DFT results

Formula & Symmetry & Case & Method & Remark & Result & lab value \\
\hline
CoPt & R3m & - & BEEF-vdW & - & density of electronic states g(E) within roughly 0.2 eV on either side of the Fermi level 1.127 states/eV per atom; spin polarization ratio near the Fermi energy -51.97 %; max. atomic spin moment m$_{s}$ 1.935 μ_B & CoPt (CuAuI type, P4/mmm): ordered moment 1.6 μB (for Co, atomically ordered) \\
perovskite KTaO$_{3}$ & - & arsenic on the tantalum site, doped with 25% arsenic & evGW@r2SCAN & - & calculated max. energy gap near E$_{F}$ 4.250 eV; calculated energy gap between occupied and unoccupied states 4.250 eV & undoped KTaO3 (perovskite, Pm-3m): band gap 3.5 eV \\
rhombohedral In$_{3}$Te$_{2}$ & R-3m, no. 166 & (11-20) facet, 4.3 Å slab & HISS & doubtful & calculated energy band gap 0.34 eV & - \\
MgSc2Si2 & P4/mbm & - & HSE06 & - & density of electronic states g(E) within roughly 0.4 eV on either side of the Fermi level 0.273 states/eV per atom & - \\
MnP-type PtSi & - & - & AM05 & - & density of electronic states g(E) within roughly 0.4 eV on either side of the Fermi level 0.254 states/eV per atom & - \\
rhombohedral Ca$_{4}$Ag$_{2}$Ga & R-3m, no. 166 & (10-11) facet, 4.4 Å slab & HSE06 & - & calculated energy band gap 0.00 eV & - \\
triclinic HfZr$_{3}$S$_{4}$Se$_{4}$ & P1, no. 1 & bismuth on the sulfur site (site 2 of 4), 1-in-8 replacement & r2SCAN+D3(BJ) & - & lattice parameter a 3.731 Å; b-axis length 6.391 Å; lattice parameter c 13.02 Å; average distance from the dopant site to its 3 nearest neighbors 3.063 Å; lattice volume change on a per-atom basis 2.461 % & - \\
monoclinic YIrO$_{5}$ & C2/c, no. 15 & sulfur on the oxygen site (site 1 of 3), 1-in-20 replacement & MS-B86bl & doubtful: it includes the strain energy of another functional's geometry & substitution energy 2.40 eV & - \\